{"formula": "Ca₅V₃O₁₃", "sg": "P6₃/m, #176", "xc": "r2SCAN meta-GGA", "m_e*[001] [m₀]": 4.3}
{"formula": "C18H12O6Si", "sg": "P-1", "xc": "r2SCAN+rVV10", "m_e* (14° from [11̄1̄]) [m₀]": 20, "m_e* (12° from [011̄]) [m₀]": 26}